Task: estimate the r2SCAN+U result for Cu4Te5O12Cl4 in P4/n.
Answer: minimum Te–O interatomic distance 1.87 Å, minimum Cu–O interatomic distance 1.93 Å and minimum Cu–Cl interatomic distance 2.25 Å

Task: estimate the r2SCAN meta-GGA result for orthorhombic Sc₂Mg₃Ag in Pmm2.
Answer: minimum Mg–Ag interatomic distance 2.78 Å, shortest Mg–Mg distance 2.85 Å, minimum Sc–Ag interatomic distance 3.11 Å and minimum Sc–Mg interatomic distance 3.12 Å

Task: estimate the r2SCAN+rVV10 result for C15H15N3O2 in P-1.
Answer: minimum H–O interatomic distance 1.02 Å, minimum C–H interatomic distance 1.08 Å, minimum C–O interatomic distance 1.22 Å, shortest N–N distance 1.28 Å, minimum C–N interatomic distance 1.35 Å and shortest C–C distance 1.37 Å

Task: estimate the r2SCAN meta-GGA result for orthorhombic HfZr₂Pd₅ in Pbam.
Answer: minimum Zr–Pd interatomic distance 2.69 Å, minimum Hf–Pd interatomic distance 2.74 Å and shortest Pd–Pd distance 2.76 Å

Task: estimate the r2SCAN+U result for TlCuScF6 in C2.
Answer: minimum Cu–F interatomic distance 1.93 Å, minimum Sc–F interatomic distance 1.97 Å and minimum Tl–F interatomic distance 2.73 Å

Q: What does r2SCAN+rVV10 give for orthorhombic Fr₂CdTe₂ in Ibam?
A: The minimum Cd–Te interatomic distance is 2.87 Å and the minimum Fr–Cd interatomic distance is 3.92 Å.

Q: What does r2SCAN meta-GGA give for LaBiSnO6 in P-31c?
A: The minimum Sn–O interatomic distance is 2.07 Å, the minimum Bi–O interatomic distance is 2.11 Å and the minimum La–O interatomic distance is 2.47 Å.

Task: estimate the r2SCAN+U+rVV10 result for monoclinic K₂MnI₂Br₄ in C2/m.
Answer: minimum Mn–Br interatomic distance 2.49 Å, minimum Mn–I interatomic distance 2.76 Å and minimum K–Br interatomic distance 3.37 Å

Q: What does r2SCAN meta-GGA give for hexagonal Tb₅Tl₃ in P6₃/mcm?
A: The minimum Tb–Tl interatomic distance is 3.15 Å.

Q: What does r2SCAN meta-GGA give for orthorhombic CaAlF₅ (calcium pentafluoroaluminate) in P2₁2₁2₁?
A: The minimum Al–F interatomic distance is 1.75 Å and the minimum Ca–F interatomic distance is 2.19 Å.

Q: What does r2SCAN meta-GGA give for orthorhombic LaMg₄Pd in Pmma?
A: The minimum Mg–Pd interatomic distance is 2.68 Å and the minimum La–Pd interatomic distance is 2.98 Å.

Task: estimate the r2SCAN+U result for orthorhombic Sr₃CoTaO₇ in Fmm2.
Answer: minimum Ta–O interatomic distance 1.90 Å, minimum Co–O interatomic distance 1.97 Å and minimum Sr–O interatomic distance 2.33 Å

Task: estimate the r2SCAN meta-GGA result for tetragonal Ru₄RhAl₅ in P4/mmm.
Answer: minimum Ru–Al interatomic distance 2.56 Å and minimum Rh–Al interatomic distance 2.60 Å

Task: estimate the r2SCAN meta-GGA result for orthorhombic Fr(NH₃)NH₂ in Pnma.
Answer: minimum N–H interatomic distance 1.02 Å and minimum Fr–N interatomic distance 3.12 Å

Task: estimate the r2SCAN meta-GGA result for Sr2AgZn in Fm-3m.
Answer: minimum Sr–Ag interatomic distance 3.37 Å and minimum Sr–Zn interatomic distance 3.37 Å

Q: What does r2SCAN+rVV10 give for rhombohedral KTbS₂ in R3̄m?
A: The minimum Tb–S interatomic distance is 2.77 Å and the minimum K–S interatomic distance is 3.17 Å.